monoclinic hafnia [P21/c], W_Hf–Sn_Hf complex, charge -2, spin 1, about C1 symmetry, nucleus: O with 1 W at 1.99 Å, 1 Hf at 2.04 Å and 1 Sn at 2.28 Å, 1.99 Å from the atom with the most spin by r2SCAN on HSE06 geometries -> ∫(ρ↑ − ρ↓) dV over the atom's Voronoi cell 0.066 electrons
quartz (silicon dioxide) [P3221], O_i–Hf_Si complex, charge +2, spin 1, about C1 symmetry, nucleus: Hf with 6 O at 1.89 to 2.62 Å, part of the defect, 3.44 Å from the atom with the most spin by r2SCAN on HSE06 geometries -> ∫(ρ↑ − ρ↓) dV over the atom's Voronoi cell -0.001 electrons